First-principles data

1. monoclinic Bi₂₃GdTeSe₂₉S₆ (#8): DFT-HSE06 calculated band gap 0.67 eV
2. KSnF3 (P212121): r2SCAN+rVV10 bulk modulus 18 GPa
3. monoclinic GaLa₂N₃ (#15), (111) slab: DFT-r2SCAN surface energy 1.20 J/m2
4. monoclinic HfCr₇Al₇TlSb₈O₄₈ (#5): r2SCAN+U bulk modulus 226 GPa
5. monoclinic ZnCu₃Ni₉V₃ (#11), (001) slab, non-spin-polarized: DFT-r2SCAN surface energy 1.43 J/m2
6. monoclinic Sn₂Ca₅As₆ (#12): DFT-r2SCAN net moment 0.00 μB/atom
7. monoclinic Al₂Re₃Si₄ (#12): DFT-PBEsol shear modulus 131 GPa, Young's modulus 329 GPa
8. triclinic Mg₅Zn₁₄AlO₂₁H₂₀F₁₉ (#1), (110) slab: DFT-r2SCAN surface energy 0.71 J/m2
9. HfZrO2S2 (Pmma), (001) surface: DFT-r2SCAN ionization energy 7.03 eV
10. rhombohedral WBSe₃ (#160): DFT-HSE06 calculated band gap 1.73 eV
11. rhombohedral TiAl₆NiO₁₂ (#148), (0001) slab: DFT-r2SCAN surface energy 1.66 J/m2
12. FeCo7Cu2Te2 (P-3m1), (0001) surface: DFT-r2SCAN work function 4.26 eV
13. cubic Ti₄GaSe₄S₄ (#216): DFT-HSE06 calculated least direct gap 1.21 eV
14. cubic PtBaSb (#198), (210) slab, slab: large: the study of adsorption in BEEF-vdW (on RPBE's structures) spread of the adsorption energy of H over BEEF-vdW's ensemble 0.08 eV, spread of the adsorption energy of CO over BEEF-vdW's ensemble 0.24 eV, spread of the adsorption energy of H less that of CO over BEEF-vdW's ensemble 0.21 eV
15. monoclinic Sn₂Cd₂Sb₃As (#5): r2SCAN+rVV10 density 5.73 g/cm³, energy above competing phases 9 meV/atom, cohesive energy 2.71 eV/atom
16. monoclinic Cu₂SiTe₃ (#9): DFT-HSE06 calculated least direct gap 0.95 eV, calculated band gap with spin-orbit coupling 0.67 eV
17. monoclinic Sn₇O₈ (#14): DFT-r2SCAN shear modulus 25 GPa, Young's modulus 59 GPa
18. LiPt2Cu3 (Pmmm): DFT-r2SCAN volume 12.8 Å³/atom
19. tetragonal cobalt(II) telluride (CoTe) (#129): DFT (LDA) net moment 0.00 μB/atom
20. SmAg7Mn7InF48 (P1): r2SCAN+U (remark: 4f moments left out) net moment 0.22 μB/atom
21. hexagonal Ag₁₄Ba₁₄Sb₁₃P (#174): HSEsol net moment 0.00 μB/atom
22. orthorhombic PbCu₄Ti₂ (#63): DFT-r2SCAN volume 16.5 Å³/atom
23. alluaudite-type Na₃In₂P₃O₁₂: DFT-r2SCAN shear modulus 46 GPa, Young's modulus 118 GPa
24. Ca6La6NiGe11 (P21/m): DFT-r2SCAN shear modulus 33 GPa, Young's modulus 82 GPa
25. hexagonal-diamond germanium: DFT-HSE06 calculated band gap 0.39 eV
26. monoclinic Mg₁₁YCa₂Sr₃LiN₁₂ (#8): DFT-r2SCAN energy of formation -0.94 eV/atom
27. Ti3WN5 (P3m1): DFT-r2SCAN shear modulus 186 GPa, Young's modulus 464 GPa
28. Cu8NiIn7Te16 (P-4): DFT-r2SCAN density 6.00 g/cm³, energy above competing phases 17 meV/atom, cohesive energy 3.10 eV/atom, states at Fermi level 0.18 per eV per atom
29. CsTiTe2 (R-3m): r2SCAN+rVV10 density 5.51 g/cm³, energy above competing phases 63 meV/atom, cohesive energy 3.70 eV/atom, states at Fermi level 0.38 per eV per atom
30. monoclinic Pt₅Ni₂O₁₂ (#10): r2SCAN+U shear modulus 48 GPa, Young's modulus 121 GPa
31. tetragonal Zr₃As (#86), non-spin-polarized: DFT-r2SCAN density 6.97 g/cm³, cohesive energy 5.82 eV/atom, states at Fermi level 0.677 per eV per atom
32. orthorhombic sodium disilicate (Na₂Si₂O₅) (#39): DFT-r2SCAN mean surface energy of the equilibrium shape 0.45 J/m², share of the equilibrium shape on its main form of face 42 %, flatness of the equilibrium shape 1.06, formation energy of a 5 nm particle -2.647 eV per atom